{"formula": "Ga6Y", "sg": "P4/nbm", "case": "neutral native gallium interstitial (Ga_i), supercell size: 28 atoms", "xc": "r2SCAN", "remark": "doubtful: the result may have an error that comes from the set-up or the analysis", "maximum host-atom displacement [Å]": 1.816}
{"formula": "Hg4CdS2Se3", "sg": "I-4m2", "case": "(100) surface plane, 6.4 Å slab", "xc": "r2SCAN", "surface energy γ [J/m2]": 0.27}
{"formula": "InNi2U2", "sg": "P4/mbm", "case": "(100) surface plane, 3.7 Å slab", "xc": "BEEF-vdW", "DOS near EF (about ±0.2 eV) [states/eV per atom]": 2.163, "DOS spin polarization near EF [%]": 37.92, "maximum spin magnetic moment on a single atom [Bohr magnetons]": 2.097}
{"formula": "TaRhP", "sg": "Pnma", "case": "(010) surface, 3.7 Å film", "xc": "HSE06", "remark": "doubtful: it includes the strain energy of another functional's geometry", "surface energy γ [J/m2]": 2.25}
{"formula": "Co8Ti3LiSi4", "sg": "Pm-3m", "xc": "PBEsol", "atomic volume [A^3/atom]": 11.1}
{"formula": "NiTi3Ge2Si2", "sg": "Pm", "case": "molybdenum at the titanium position (MoTi) (6-fold site), 1 out of 12", "xc": "r2SCAN", "DOS near EF (about ±0.4 eV) [states/eV per atom]": 0.520}
{"formula": "ordered Ga0.25Al0.75P", "sg": "Pmm2", "case": "zinc at the aluminum position (ZnAl) (site 1 of 2), 1 out of 12", "xc": "PBEsol", "remark": "doubtful", "ΔE_sub [eV]": 1.44}
{"formula": "In2Y3Sr", "sg": "Pmc21", "xc": "PBEsol", "Debye temperature ΘD from the average sound velocity [K]": 230.9}
{"formula": "GaAlB2P4", "sg": "Pm", "case": "neutral Al-on-Ga antisite, 64-atom cell, from the pure elements", "xc": "WC", "remark": "doubtful: it includes the strain energy of another functional's geometry", "energy of formation [eV]": -0.36}
{"formula": "CuS2C2O6F6", "sg": "P-1", "case": "sheet, 2 layers", "xc": "LDA", "magnetic moment [μB per atom]": 0.00}
{"formula": "AgAlTe2", "sg": "I-42d", "case": "Cr substituting for Ag, 1 in 8", "xc": "HSE06", "ΔE_sub [eV]": 0.17}
{"formula": "PtTi3Si4", "sg": "Pm", "case": "tantalum at the titanium position (TaTi) (site 3 of 3), 1 out of 12", "xc": "HSE06", "remark": "doubtful: it includes the strain energy of another functional's geometry", "ΔE_sub [eV]": 0.65}
{"formula": "V5S8", "sg": "C2/m", "xc": "PBEsol", "remark": "doubtful: the moment doesn't fit the electron count, so bands are partly filled on this k-mesh", "computed HOMO-LUMO energy gap ΔEHL [eV]": 0.000}
{"formula": "Sn6Ir5Mn", "sg": "P321", "case": "far configuration", "xc": "PBEsol+DMFT", "maximum PM-phase persistent d-shell moment [Bohr magnetons]": 3.416, "maximum instantaneous local moment of a d shell [Bohr magnetons]": 3.574}
{"formula": "In2MgP2", "sg": "P63/mmc", "case": "(10-10) surface plane, 13.6 Å slab", "xc": "r2SCAN", "surface energy γ [J/m2]": 1.21}
{"formula": "ZnMgSSe", "sg": "R3m", "case": "(11-20) surface plane, 4.0 Å slab", "xc": "vdW-DF-cx", "remark": "doubtful: it includes the strain energy of another functional's geometry", "surface energy γ [J/m2]": 0.59}
{"formula": "In3FeSc4", "sg": "P4/mmm", "xc": "PBEsol", "atomic volume [A^3/atom]": 19.8}
{"formula": "Al5NbTi2", "sg": "I4/mmm", "case": "(100) surface plane, 5.9 Å slab", "xc": "HSE06", "DOS near EF (about ±0.2 eV) [states/eV per atom]": 0.451}
{"formula": "ordered Si0.5Ge0.5", "sg": "P-6m2", "case": "neutral vacancy on the germanium sublattice (VGe) (site 1 of 3), supercell size: 36 atoms", "xc": "r2SCAN", "average displacement of first-nearest-neighbor atoms away from the defect site [Å]": -0.196, "maximum host-atom displacement [Å]": 0.251}
{"formula": "pseudo-hollandite Cr5TlSe8", "case": "neutral vacancy on the selenium sublattice (VSe) (site 4 of 4), supercell size: 28 atoms", "xc": "r2SCAN", "total magnetization of the cell [Bohr magnetons]": 32, "maximum spin magnetic moment on a single atom [Bohr magnetons]": 3.520}
{"formula": "CoPd2Cs2S4", "sg": "Fmmm", "case": "neutral interstitial oxygen (O_i), 36 atoms per supercell, pure elements as reference", "xc": "HSE06", "remark": "doubtful: it includes the strain energy of another functional's geometry", "energy of formation [eV]": -1.05}
{"formula": "ordered In0.6Al0.4P", "sg": "C2/m", "case": "(110) surface plane, 14.1 Å slab", "xc": "SOGGA", "electron work function [eV]": 4.85}
{"formula": "AlNb4C3", "sg": "P63/mmc", "xc": "PBEsol+DMFT", "maximum PM-phase persistent d-shell moment [Bohr magnetons]": 0.063, "maximum instantaneous local moment of a d shell [Bohr magnetons]": 1.694}
{"formula": "Cr2FeSe4", "sg": "C2/m", "case": "(010) surface plane, 3.6 Å slab", "xc": "HSE12", "remark": "doubtful: it includes the strain energy of another functional's geometry", "surface energy γ [J/m2]": 0.57}